crystal	system	theory	remark	¹⁷O quadrupole coupling constant (C_Q) [MHz]
low-density amorphous InGaZnO₄ (5.53 g/cm³)	O atom (bonded to 2 Ga and 1 Zn; 3.46 Å from the defect) at interstitial H (charge +1; as a hydroxyl; nearest metals Zn at 2.4 Å, Ga at 2.6 Å, Ga at 2.6 Å, In at 3.1 Å and Zn at 3.2 Å)	LAK on r2SCAN geometries	such values missed their lab check; a learned potential made the glass	-4.93